Simulation summary

| Compound | Case | Method | Remark | Result |
|---|---|---|---|---|
| shorted metal-ferroelectric-metal structure of Pca2_1 Hf$_{0.5}$Zr$_{0.5}$O$_{2}$(001) with Ti-terminated TiN(111) as top and bottom electrodes | 8-cation-plane film, ordered alloy, TiN (rock salt) strained in-plane to the film, abrupt interfaces, single domain, P referenced to cubic fluorite, top interface short of 1/6 O per outermost cation, P pointing away from the top interface | PBEsol on r²SCAN+rVV10 geometries | the same calculation in HSE06 missed its lab check; the film became distorted at an interface | E$_{C}$ − E$_{F}$ at the interface that the polarisation points away from 0.75 eV; n-type Schottky barrier with polarisation pointing towards the interface 0.30 eV |
| shorted metal-ferroelectric-metal structure of Pca2_1 ZrO$_{2}$(001) with Ti-terminated TiN(111) as top and bottom electrodes | 8 cation planes thick, rock-salt TiN strained to fit the film, abrupt single-domain model, polarization counted from cubic fluorite, with 1/2 O removed and 1/2 N added for each outermost cation at its top interface, polarized toward the top interface | r²SCAN+rVV10 | the same calculation in HSE06 missed its lab check; a band edge is near the Fermi level in r2SCAN+rVV10, so carriers may spill into the film; electrons in the film probably pin an interface's barrier | E$_{C}$ − E$_{F}$ at the interface that the polarisation points away from 0.85 eV; n-type Schottky barrier with polarisation pointing towards the interface 0.19 eV; hole SBH at the interface on the tail side of the polarization vector 3.58 eV; hole barrier Φ$_{h}$ at the interface with positive bound polarization charge 4.24 eV |
| (0001)-oriented wurtzite Al$_{0.67}$Sc$_{0.33}$N between shorted (110)-oriented molybdenum electrodes | 8 cation planes thick, ordered alloy with zigzag chains of the rarer cation, bcc Mo strained to fit the film, single domain, with In in place of all the outermost cations at its top interface, polarized toward the top interface | RPBE on r²SCAN+rVV10 geometries | the same calculation in HSE06 missed its lab check; an interface reacted | E$_{C}$ − E$_{F}$ at the interface that the polarisation points away from 0.75 eV; n-type Schottky barrier with polarisation pointing towards the interface 0.95 eV; hole SBH at the interface on the tail side of the polarization vector 2.15 eV; hole barrier Φ$_{h}$ at the interface with positive bound polarization charge 1.95 eV |
| a shorted capacitor of wurtzite Al0.86Sc0.14N (0001) between N-ended MoN(0001) electrodes | 8 cation planes thick, ordered alloy with zigzag chains of the rarer cation, NiAs-type MoN strained to fit the film, abrupt single-domain model | LDA on r²SCAN+rVV10 geometries | the same calculation in HSE06 missed its lab check; an electrode reconstructed; sensitive to spin | E$_{C}$ − E$_{F}$ at the interface that the polarisation points away from 2.31 eV; n-type Schottky barrier with polarisation pointing towards the interface 2.97 eV; hole SBH at the interface on the tail side of the polarization vector 1.05 eV; hole barrier Φ$_{h}$ at the interface with positive bound polarization charge 0.39 eV |